[r²SCAN+U] rhombohedral Na2Ta4O11 (#167): K0 = 166 GPa
[DFT (r2SCAN)] cubic Ag3Ge2Si3P6 (#217): mass per unit volume = 4.61 g/cm³, formation energy with respect to competing phases = -36 meV atom⁻¹, cohesive energy per atom = 3.77 eV atom⁻¹
[Boltzmann equation in r²SCAN+rVV10, with P's mass set to 74.9] rhombohedral SrThAsP (#160), temperature: 300, grain: 50, mass of: P, mass: 74.9: direction-averaged κL (50 nm grains, 300 K, r²SCAN phonon BTE, one element's mass changed) = 4.49 W/(m·K)
[the Bethe-Salpeter equation (on r²SCAN's bands)] triclinic Sn(C2H6)(HF)2F2·2H2O (#1), gap: G0W0: BSE binding energy of the lowest singlet exciton = 1.761 eV, energy offset ΔE of the lowest optically bright exciton from the lowest singlet state = 0.000 meV, energy of the first non-dark singlet exciton relative to the lowest singlet = 0.000 meV, total oscillator strength of the lowest bright exciton = 2.54 per nm³, lowest bright exciton oscillator strength for optimally polarised light = 7.6 per nm³, singlet–triplet energy gap ΔEST = 1718.5 meV